crystal, symmetry, theory, shear modulus (Hill average) [GPa], Young's modulus (Hill average) [GPa], elastic constant C11 [GPa], elastic constant C12 [GPa], elastic constant C13 [GPa], elastic constant C33 [GPa]
ordered HgS0.2Te0.8, R3m, Stillinger-Weber (force field), 15.48, 41.79, 69.24, 36.71, 33.43, 71.71